r2SCAN predicts that SrB4S7 (space group Pmn21, #31) (temperature: 600 K) has a phonon thermal conductivity of 2.3 W/(m·K), an isotopically pure lattice thermal conductivity of 2.4 W/(m·K), a phonon thermal conductivity for a grain size of 100 nm of 2.0 W/(m·K), a phonon thermal diffusivity Dph of 0.99 mm²/s, a CV per unit volume of 2.35 MJ/(m³ K) and a heat-capacity-weighted anharmonic linewidth (% of frequency) of 2.5.
r²SCAN+rVV10 gives CsSmCdTe3 (space group Cmcm, #63) (temperature: 300 K) a lattice contribution to the thermal conductivity parallel to a of 1.4 W/(m·K), a κ_lat (b axis) of 0.42 W/(m·K) and a phonon thermal conductivity parallel to c of 0.97 W/(m·K).